Simulation summary

formula; space group; case; theory; result
TiAl3N4; I4/mmm; Pb substituting for Ti, 20% Pb; r²SCAN; "lattice constant a 4.190 Å; lattice constant c 8.311 Å; mean distance from the doped site to its 6 nearest neighbours 2.306 Å; change in volume per atom 5.203 %"
zirconium germanate; #15; Sc-for-Zr substitution (Sc(Zr)), 1 in 4; r²SCAN; "lattice constant a 6.897 Å; lattice constant b 10.61 Å; lattice constant c 4.878 Å; mean distance from the doped site to its 8 nearest neighbours 2.230 Å; change in volume per atom 0.108 %"
ordered CuAlS₁.₅Se₀.₅; #5; -; r²SCAN; "lattice constant a 11.87 Å; lattice constant b 5.366 Å; lattice constant c 5.371 Å"
Pb3Bi2S6; C2/m; Al substituting for Pb (site 3 of 3), 16.7% Al; r²SCAN; "lattice constant a 14.02 Å; lattice constant b 3.925 Å; lattice constant c 20.51 Å; mean distance from the doped site to its 6 nearest neighbours 2.506 Å; change in volume per atom -4.124 %"